## clean α-Al₂O₃(0001), surface Al atom (bonded to 3 O, and to N of the adsorbate; 0.4 Å above the adsorbate-free surface's top heavy atom) beside reacted trisilylamine (split into H8NSi3 (on Al and O) and H (on Al)), adsorbed at an areal density of 0.73/nm²
PBEsol ΔSCF on r2SCAN+rVV10 geometries results
remark: its lab check passed, but had no case like this; its calibration, in a metal, may not carry over; other products may be lower
Al 2p3/2 binding energy (referenced to the vacuum level of the adsorbate-free surface, calibrated to one measured line): 78.39 eV